Computed values

Crystal, Space group, Case, Method, Remark, Result
(1 0 0)-oriented Pd3Rh surface, #139, 7.7 Å film, HSE06 hybrid DFT, doubtful, work function 5.02 eV
(11-20)-oriented GaInV4C2 surface, #187, 4.4 Å film, r2SCAN+rVV10, doubtful: it includes the strain energy of another functional's geometry, surface energy 2.57 J/m²
CdVI4, #12, -, r2SCAN+D3(BJ), -, volume 34.3 Å³ per atom
Ta2V3W, R-3m, "neutral O interstitial, 24-atom cell, from the pure elements", r2SCAN+D3(BJ)-ATM, -, formation energy -2.22 eV
BaPdTe, -, "(110) film, about 11 Å thick (on the ordered crystal's own axes)", DFT-LDA, -, ionization potential 3.38 eV
CdI2-type SiS2, #164, "Nb incorporated on the Si sublattice (NbSi), 1 in 9", r2SCAN meta-GGA, doubtful: it includes the strain energy of another functional's geometry, substitution energy -0.31 eV
Ga4Cu2NiSr, #166, -, SG4, -, density of states within about 0.4 eV of the Fermi level 0.368 states/eV per atom
Ru2YCP, #15, "Ca incorporated on the Y sublattice (CaY), 1 in 6", r2SCAN meta-GGA, -, substitution energy 1.03 eV
layered perovskite RuSr2O4, #139, "Cl incorporated on the O sublattice (ClO) (next to 2 Ru), 25% Cl", HISS, -, density of states within about 0.4 eV of the Fermi level 0.097 states/eV per atom
ZrCuP2, #129, "Mn incorporated on the Cu sublattice (MnCu), 1 in 8", HISS, -, density of states within about 0.4 eV of the Fermi level 0.228 states/eV per atom; spin polarisation near the Fermi level -9.39 %; net spin moment of the cell 3.639 μB; largest spin moment on one atom 3.978 μB
In3NAsSb, #44, "Al incorporated on the In sublattice (AlIn) (site 1 of 3), 1 in 15", HSE06 hybrid DFT, -, density of states within about 0.4 eV of the Fermi level 0.119 states/eV per atom
(1 0 1)-oriented NiNb2 surface, #140, 11.4 Å film, vdW-DF3-opt1, -, theoretical band gap 0.00 eV